Simulation summary

compound; symmetry; case; method; result
TiPd; P4/nmm, No. 129; -; PET-MAD-S 1.6 (machine-learned potential); "GH 50.19 GPa; E_Hill 133.6 GPa; single-crystal elastic constant C11 162.1 GPa; single-crystal elastic constant C12 113.8 GPa; single-crystal elastic constant C13 116.7 GPa; single-crystal elastic constant C33 169.1 GPa"
Ti3Co3NiPtAl2; Cm, No. 8; uniaxial strain ε = -3.6% along [010]; r2SCAN meta-GGA; "DOS near EF (about ±0.2 eV) 0.526 states/eV per atom; degree of spin polarisation around EF 21.34 %; largest local spin magnetic moment μ_spin 1.420 Bohr magnetons; elastic strain energy 5.833 meV/atom; uniaxial stress (+ tensile, − compressive) -4.580 GPa"